Calculated properties

r2SCAN+rVV10 gives calcium lanthanum yttrium selenide (Ca<sub>2</sub>LaYSe<sub>4</sub>) (P2/m, monoclinic) a ρλ along the worst axis of 27.7 ×10⁻¹⁶ Ω m².